DFT results

[DFT-PBEsol] Sc5CCl8 (C2/m), I substituting for Cl (site 2 of 4), 1 in 16: electronic density of states near the Fermi level (within about 0.4 eV) = 0.347 states/eV per atom
[DFT-PBEsol] intermetallic MnIr4Ga3 (I4/mmm, No. 139), cobalt atom occupying a manganese lattice site (Co(Mn)), 1 in every 4 substituted: electronic density of states near the Fermi level (within about 0.4 eV) = 0.411 states/eV per atom, spin polarization near the Fermi level = 16.99 %, total spin magnetic moment of the cell = 15.68 μB, maximum local spin moment = 3.561 μB
[MS0] intermetallic CrRu3 (P6_3/mmc, No. 194): electronic density of states near the Fermi level (within about 0.4 eV) = 1.003 states/eV per atom
[SOGGA11] ordered CaMg0.5Zn1.5 (P6_3/mmc, No. 194): electronic density of states near the Fermi level (within about 0.4 eV) = 0.539 states/eV per atom
[r²SCAN+SOC] HfTaN2 (hafnium tantalum nitride) (P-3m1, No. 164): electronic density of states near the Fermi level (within about 0.4 eV) = 0.413 states/eV per atom
[GFN1-xTB (tight binding)] WNbS3Se (P3m1, No. 156), phosphorus atom occupying a selenium lattice site (P(Se)) (site 1 of 2), P doping level: 25% (remark: doubtful: it relaxed to a cell whose proportions differ from the given one's by over 8%): electronic density of states near the Fermi level (within about 0.4 eV) = 0.643 states/eV per atom
[DFT-HSE06] AuSnSb2 (gold tin antimonide) (I-42d, No. 122), indium atom occupying a tin lattice site (In(Sn)), 1 in every 8 substituted: electronic density of states near the Fermi level (within about 0.4 eV) = 0.405 states/eV per atom
[DFT (LDA)] rock-salt InSe (Fm-3m), W substituting for In, 1 in 16: electronic density of states near the Fermi level (within about 0.4 eV) = 0.392 states/eV per atom